Calculated properties

Q: What does LDA give for MgZnO2 [I41/amd] (at 2.5 GPa)?
A: The volume is 9.1 A^3/atom.